| formula | symmetry | system | functional | remark | result |
|---|---|---|---|---|---|
| Pd4Ru2Sc3Zr3 | I4/mmm | +1.6% biaxial strain in the (110) plane | rVV10 | doubtful | E_strain 6.319 meV per atom |
| Ti2N | P-3m1 | +2.4% shear strain between [11-20] and [1-100] | GFN1-xTB (tight binding) | - | min. optical phonon freq. at Γ (imag. as negative) 172.4 1/cm |